We ran CHGNet 0.3.0 (machine-learned potential) on a (11-20)-oriented CsScMnBr6 surface (P312) (t_film = 6.8 Å) and found that its E_surf is 0.05 J/m².

We ran r2SCAN on SrLaRu2Si2 (P4mm) and found that its a is 4.261 Å and its lattice constant c is 7.451 Å.

We ran r2SCAN on the (10-10) surface of V2CrB6 (P6/mmm) (17.8 Å film) (remark: doubtful) and found that its net spin moment is 0.11 μB per atom.

When CaInAs (P4/nmm) is calculated with PET-OMAD-S (machine-learned potential) (remark: without LO-TO splitting), the maximum zone-center phonon frequency (no LO-TO splitting) is 218 cm⁻¹.

We ran r2SCAN on a neutral Sb-on-Pd antisite defect (site 2 of 5) in Sc3Pd12Sb (P4/mmm) (simulation box of 32 atoms) and found that its average outward displacement of the defect's nearest neighbors is 0.028 Å and its displacement d_max of the most displaced host atom is 0.052 Å.

We ran OFR2 on a neutral Sr-on-Nb antisite defect in Sr3Nb4O12 (Im-3) (38-atom simulation cell, with respect to the elemental phases) (remark: doubtful: it includes the strain energy of another functional's geometry) and found that its formation enthalpy is 1.33 eV.

When La3Pd2CuIn3 (P31m) is calculated with PBEsol, the near-Fermi-level density of states (DOS, window half-width ≈ 0.4 eV) is 0.604 states/eV per atom.

When Ir3Sn4 (R-3m) is calculated with optPBE-vdW (remark: doubtful: it includes the strain energy of another functional's geometry), the formation enthalpy is -0.18 eV per atom.

We ran LDA on a substitutional N impurity at the O site (2-fold site) in H8CdCuO4Cl4 (P-1) (1/8 substitution) and found that its total magnetization of the cell is 1 μB and its highest spin magnetic moment among all atomic sites is 0.521 μB.

We ran r2SCAN+D3(BJ) on a substitutional S impurity at the N site in Ga7N3As4 (R3) (1/6 substitution) and found that its substitution energy is 0.07 eV.

When Ti4PbSn (Amm2) is calculated with r2SCAN, the computed E_gap is 0.00 eV.

When the (10-10) surface of RbKNaSb (P-3m1) (14.6 Å film) is calculated with r2SCAN, the E_surf is 0.51 J/m².

We ran HSE06 on LaY2Ni2Au2 (P-1) and found that its formation enthalpy is -0.64 eV per atom.

When a (110)-oriented zircon ScVO4 surface (t_film = 9.6 Å) is calculated with PBEsol, the ionization potential (IP) is 7.76 eV.

We ran PBEsol on a (110)-oriented VMnRuZn surface (F-43m) (t_film = 6.2 Å) (remark: doubtful) and found that its E_surf is 2.30 J/m².

We ran r2SCAN on a substitutional Cd impurity at the Ag site in SrPtAgGa2 (Cmme) (1/6 substitution) and found that its a is 6.287 Å, its b-axis lattice constant is 6.301 Å, its lattice constant c is 10.55 Å, its ⟨d_NN⟩ (dopant site, 4-fold coordination) is 2.741 Å and its relative variation of the volume per atom is 0.633 %.

When a substitutional Zn impurity at the Ag site (next to 9 Ag and 3 Au) in AuAg5 (P-62m) (1/30 substitution) is calculated with r2SCAN (remark: doubtful), the substitution energy is 0.02 eV.

When a substitutional Co impurity at the Ti site in MgScTiS4 (Imma) (1/4 substitution) is calculated with r2SCAN, the near-Fermi-level density of states (DOS, window half-width ≈ 0.4 eV) is 0.209 states/eV per atom, the spin polarisation near the Fermi level is 71.50 %, the total magnetization of the cell is 4.998 μB and the highest spin magnetic moment among all atomic sites is 2.533 μB.

We ran LDA+U on a substitutional Na impurity at the Ti site in LiNbO3-type MgTiO3 (1/8 substitution) and found that its total magnetization of the cell is 3 μB and its highest spin magnetic moment among all atomic sites is 0.494 μB.

We ran PET-OMat-S (machine-learned potential) on a (001)-oriented Rh5NiIn6 surface (P2/m) (t_film = 20.5 Å) and found that its E_surf is 0.94 J/m².

We ran rMS-RPBEl on Ta3Mo3Si8 (Amm2) (remark: doubtful: it includes the strain energy of another functional's geometry) and found that its formation enthalpy is -0.37 eV per atom.

We ran optB86b-vdW on a 2D sheet of Ag2WSe4 (I-42m) (thickness 1 layer) and found that its electron affinity χ is 4.06 eV.

When ordered Ir3Te0.5S1.5 (R3) is calculated with r2SCAN, the mean atomic volume is 17.0 Å^3/atom.

When a neutral vacant Al site in Ta2PdAl3 (P6_3/mmc) (simulation box of 36 atoms) is calculated with r2SCAN, the near-Fermi-level density of states (DOS, window half-width ≈ 0.4 eV) is 0.493 states/eV per atom.

When P substituting for As (site 4 of 6) in BaAs2 (Pc) (1 in 24) is calculated with HSE06, the computed largest energy gap near the Fermi level is 0.950 eV and the computed energy gap between occupied and unoccupied states is 0.950 eV.

When CaPdO3 (Cmcm) is calculated with r2SCAN, the directionally averaged hole effective mass (harmonic mean) is 2.159 m_e, the Hill-averaged shear modulus G_H is 82.51 GPa, the VRH Young's modulus is 211.6 GPa, the VRH Poisson's ratio is 0.282, the longitudinal sound velocity v_l (polycrystalline) is 6.889 km s⁻¹ and the v_t (polycrystal) is 3.795 km s⁻¹.

We ran PBEsol on a (001)-oriented CaRhP surface (P2_13) (t_film = 9.2 Å) and found that its work function Φ is 3.74 eV.

We ran r2SCAN on K2ZnPo2 (Ibam) and found that its a is 7.447 Å, its b-axis lattice constant is 14.42 Å and its lattice constant c is 7.142 Å.

When ScMnPt2 (P4/mmm) is calculated with r2SCAN+rVV10, the near-Fermi-level density of states (DOS, window half-width ≈ 0.4 eV) is 0.326 states/eV per atom, the spin polarisation near the Fermi level is -62.16 % and the highest spin magnetic moment among all atomic sites is 3.997 μB.

When Y5Te (P4/mmm) is calculated with optB88-vdW, the near-Fermi-level density of states (DOS, window half-width ≈ 0.4 eV) is 1.376 states/eV per atom.

When a (311)-oriented L1₂-ordered Pt3Ag surface (t_film = 3.6 Å) is calculated with r2SCAN, the work function Φ is 5.08 eV.

We ran HSE06 on the (101) surface of Zr4ZnGa (P4/mcc) (6.1 Å film) (remark: doubtful: it includes the strain energy of another functional's geometry) and found that its E_surf is 1.75 J/m².